Simulation summary

crystal & system & method & remark & result \\
\hline
amorphous HfO2 with 6.7 OH per nm² & reaction [C3H4F3S]* + HfCl4 → Cl* + [C3H4F3S]HfCl3 at a full inhibitor layer of CF3C2H4SH (bound by CF3C2H4SH + OH* → C3H4SF3* + H2O; 3.3 per nm²), 1.19 nm² cell, gas at 10 Pa & transition-state theory on rev-vdW-DF2//r2SCAN+rVV10 & not checked against measurements; from a constrained structure, not a true saddle; one patch of a glass that a learned potential made; the constraint may raise the top; the products lie above the transition state; with estimated vibrations & log10 of the rate constant of the reaction from the adsorbed state in s⁻¹ (250 °C) 5.5 \\
bare Ru(0001) surface & reaction Hf(MeCp)2Me2 → Hf(MeCp)Me2* + MeCp* (Hf(MeCp)2Me2 = dimethylbis(methylcyclopentadienyl)hafnium) at a full inhibitor layer of aniline (bound by aniline → C6H6N* + ½ H2; 1.9 per nm²), A = 1.57 nm², P = 10 Pa & transition-state theory on rev-vdW-DF2//r2SCAN+rVV10 & not checked against measurements; from a constrained structure, not a true saddle; other bonds change too; with estimated vibrations & log10 of the rate constant of the reaction from the adsorbed state in s⁻¹ (250 °C) 0.8 \\
amorphous Al2O3 with 7.2 OH per nm² & reaction O-[C4H12NSi]* + Mo(NtBu)2(NMe2)2 → O-Mo(NtBu)2(NMe2)* + [C4H12NSi]NMe2 (Mo(NtBu)2(NMe2)2 = bis(tert-butylimido)bis(dimethylamido)molybdenum) at a full inhibitor layer of bis(dimethylamino)dimethylsilane (bound by SiMe2(NMe2)2 + H* → SiC4H12N* + C2H7N; 1.8 per nm²), less one molecule per cell,, 1.11 nm² cell, gas at 10 Pa & transition-state theory on HSE06-D3(BJ)//r2SCAN+rVV10 & not checked against measurements; an unconfirmed saddle; crowded by its periodic images; one patch of a glass that a learned potential made; other bonds change too; the slab has a lower form; with estimated vibrations & log10 of the rate constant of the reaction from the adsorbed state in s⁻¹ (250 °C) -7.9 \\
amorphous SiO2 with 4.1 OH per nm² & reaction O-[C3H9Si]* + TiI4 → O-TiI3* + [C3H9Si]I at a full inhibitor layer of (dimethylamino)trimethylsilane (bound by SiMe3(NMe2) + H* → SiC3H9* + C2H7N; 2.8 per nm²), less one molecule per cell,, 1.45 nm² cell, gas at 10 Pa & transition-state theory on ωB97M-V//r2SCAN+rVV10 & not checked against measurements; one patch of a glass that a learned potential made; the slab has a lower form; with estimated vibrations & log10 of the rate constant of the reaction from the adsorbed state in s⁻¹ (400 °C) -0.6 \\
bare Mo(110) surface & reaction [C8H18O3P]* + MoO2Cl2 → Cl* + [C8H18O3P]MoO2Cl* at a full inhibitor layer of octylphosphonic acid (bound by OctPO3H2 → PC8H18O3* + ½ H2; 5.9 per nm²), A = 1.54 nm², P = 10 Pa & transition-state theory on optB88-vdW//r2SCAN+rVV10 & not checked against measurements; a structure isn't fully relaxed; from a constrained structure, not a true saddle; its electronic state is in doubt; with estimated vibrations & log10 of the rate constant of the reaction from the adsorbed state in s⁻¹ (400 °C) -26.2 \\
disordered RuO2 layer on Ru(0001), with 3.8 OH per nm² (a model of ruthenium's native oxide) & reaction Ru(EtCp)2 → C14H17Ru* + H* (by C-H scission; Ru(EtCp)2 = bis(ethylcyclopentadienyl)ruthenium) at a full inhibitor layer of butylphosphonic acid (bound by BuPO3H2 + OH* → PC4H10O3* + H2O; 3.8 per nm²), 1.57 nm² cell, gas at 10 Pa & transition-state theory on optB88-vdW//r2SCAN+rVV10 & not checked against measurements; its electronic state is in doubt; one patch of a glass that a learned potential made; with estimated vibrations & log10 of the rate constant of the reaction from the adsorbed state in s⁻¹ (250 °C) -11.4 \\
bare TiN(100) slab & reaction [C4H9S]* + Ru(EtCp)(NC4H4) → EtCp* + [C4H9S]Ru(NC4H4) (Ru(EtCp)(NC4H4) = (ethylcyclopentadienyl)(pyrrolyl)ruthenium) at a full inhibitor layer of butanethiol (bound by BuSH → C4H9S* + ½ H2; 5.6 per nm²), less one molecule per cell,, A = 1.78 nm², P = 10 Pa & transition-state theory on rev-vdW-DF2//r2SCAN+rVV10 & not checked against measurements; from a constrained structure, not a true saddle; its electronic state is in doubt; the reference layer relaxed to a lower form; with estimated vibrations & log10 of the rate constant of the reaction from the adsorbed state in s⁻¹ (250 °C) -31.1 \\
bare W(110) surface & reaction [C6H5N]H* + Ru(EtCp)2 → [C6H5N]Ru(EtCp)* + EtCpH (Ru(EtCp)2 = bis(ethylcyclopentadienyl)ruthenium) at a full inhibitor layer of aniline (bound by aniline → C6H6N* + ½ H2; 2.7 per nm²), A = 1.48 nm², P = 10 Pa & transition-state theory on rev-vdW-DF2//r2SCAN+rVV10 & not checked against measurements; an upper limit; with estimated vibrations & log10 of the rate constant of the reaction from the adsorbed state in s⁻¹ (250 °C) -16.8 \\
bare Cu(111) surface & reaction Ru(acac)2(CO)2 → C12H13O6Ru* + H* (by C-H scission; Ru(acac)2(CO)2 = bis(acetylacetonato)dicarbonylruthenium), A = 1.48 nm², P = 10 Pa & transition-state theory on optB88-vdW//r2SCAN+rVV10 & r2SCAN+rVV10 missed its lab check on sticking probabilities; the adsorbed molecule has a nearly broken bond; with estimated vibrations & log10 of the rate constant of the reaction from the adsorbed state in s⁻¹ (250 °C) -3.3 \\
amorphous WO3 with 4.1 OH per nm² (a model of tungsten's native oxide) & reaction O-[C6H11]* + MoO2Cl2 → O-MoOCl2(O[C6H11])* at a full inhibitor layer of 3-hexyne (bound by hexyne + H* → C6H11*; 2.7 per nm²), 1.46 nm² cell, gas at 10 Pa & transition-state theory on HSE06-D3(BJ)//r2SCAN+rVV10 & not checked against measurements; a surface atom is drawn up, over an unknown barrier; from a constrained structure, not a true saddle; its electronic state is in doubt; one patch of a glass that a learned potential made; with estimated vibrations & log10 of the rate constant of the reaction from the adsorbed state in s⁻¹ (400 °C) -4.7 \\
amorphous Si$_3$N$_4$ with surface densities of 4.3 NH$_2$ and 4.3 NH per nm² & reaction N-H* + Hf(NMe2)4 → N-Hf(NMe2)3* + HNMe2 (Hf(NMe2)4 = tetrakis(dimethylamido)hafnium) at a full inhibitor layer of 1,2-ethanedithiol (bound by ethanedithiol + NH2* → C2H5S2* + NH3; 3.4 per nm²), less one molecule per cell,, A = 1.16 nm², P = 10 Pa & transition-state theory on ωB97M-V//r2SCAN+rVV10 & not checked against measurements; its edge-sharing tetrahedra may be unusually reactive; one patch of a glass that a learned potential made; the reference layer relaxed to a lower form; the slab has a lower form; with estimated vibrations & log10 of the rate constant of the reaction from the adsorbed state in s⁻¹ (250 °C) -8.9 \\